Simulation summary

When HfTiV2O8 (C222, No. 21) is calculated with PBEsol, the net moment is 0.16 μB per atom.
We ran PBE on VCr2AlO6 (R3) (remark: not the ground state) and found that its net moment is 0.80 μB per atom.
When the (100) surface of FeRh2Sb (I4/mmm) (6.1 Å film) is calculated with PBE, the net moment is 0.88 μB per atom.
When Fe2PtNi9 (P-3m1, No. 164) is calculated with PBE, the net moment is 0.96 μB per atom.
In the lab, MnNiO3 (R-3) shows a saturation moment per atom of 0.088 μB (298 K, room temperature, not ground state). We ran PBE on ilmenite-type MnNiO3 (R-3) (remark: not the ground state) and found that its net moment is 1.00 μB per atom.
We ran RPBE on CoTi (Pm-3m) (remark: doubtful) and found that its net moment is 0.39 μB per atom.
When Hf2Ti2VN5 (Imm2) is calculated with vdW-DF-cx, the net moment is 0.04 μB per atom.
We ran HSE06 on W2MoCrN4 (Cm) and found that its net moment is 0.36 μB per atom.
We ran LDA+U on Cr2F3Cl3 (R3, No. 146) and found that its net moment is 0.75 μB per atom.
When the (001) surface of FeCo2 (Cmcm) (10.2 Å film) is calculated with PBEsol, the net moment is 1.91 μB per atom.
When a (001)-oriented wolframite-type nickel(II) tungstate surface (9.8 Å film) is calculated with PBEsol, the net moment is 0.33 μB per atom.
When a (110)-oriented film of CdO (cadmium(II) oxide) (about 9 Å thick, with Cu for the outermost Cd) is calculated with r²SCAN, the net moment is 0.20 μB per atom.